Computed values

According to LDA, TaW2Mo8 (C2/m, no. 12) (remark: doubtful: it includes the strain energy of another functional's geometry) has a ΔEf of -0.04 eV/atom.

At the r2SCAN level, SnGe2SiSe4S4 (P2) shows a ΔEf of -0.44 eV/atom.

At the TM level, Sc2TiO5 (Cmcm) (remark: doubtful: it includes the strain energy of another functional's geometry) shows a ΔEf of -3.43 eV/atom.

According to r²SCAN-L, PtNi2Ge4 (R-3m, no. 166) (remark: doubtful: it includes the strain energy of another functional's geometry) has a ΔEf of -0.23 eV/atom.

According to PBEsol, Sn2O3 (R-3, no. 148) (remark: doubtful: it includes the strain energy of another functional's geometry) has a ΔEf of -1.54 eV/atom.

At the BEEF-vdW level, Sb2TeSe2 (C2/m, no. 12) shows a ΔEf of -0.23 eV/atom.

At the LDA level, Hf4Fe2PdPtSb4 (I-4) shows a ΔEf of -0.73 eV/atom.

At the BEEF-vdW level, ordered Ta1.5Nb0.5Se1.5S1.5 (Pm, no. 6) shows a ΔEf of -0.87 eV/atom.

According to PBEsol, BaZn2AsSb (P4/nmm, no. 129) has a ΔEf of -0.54 eV/atom.

At the PET-MAD-S 1.6 (machine-learned potential) level, V2W5C2N5 (P3m1) shows a ΔEf of -0.52 eV/atom.

At the PET-OMat-S (machine-learned potential) level, a 2D slab of AgGeSeS2 (C2/m, no. 12) (1 monolayer) (remark: doubtful: it includes the strain energy of another functional's geometry) shows a ΔEf of -0.15 eV/atom.

According to r²SCAN+D3(BJ), ordered BiI0.5Br2.5 (P1, no. 1) has a ΔEf of -0.99 eV/atom.

At the PET-OMat-S (machine-learned potential) level, LaIn2BiSe4 (P2/m) shows a ΔEf of -0.87 eV/atom.

At the MACE-MPA-0 (machine-learned potential) level, Sc3AlO6 (Cmc21) shows a ΔEf of -3.50 eV/atom.

According to PBEsol, FrYO2 (P63/mmc) has a ΔEf of -2.64 eV/atom.

According to rMS-RPBEl, Li2CdSiTe2Se2 (C2, no. 5) has a ΔEf of -0.67 eV/atom.